crystal	symmetry	case	method	atomic volume [Å³/atom]
orthorhombic ordered In$_{0.5}$Ga$_{0.5}$P	Pmn2$_{1}$	[100] axis strained uniaxially by -2%	GFN1-xTB (tight binding)	23.8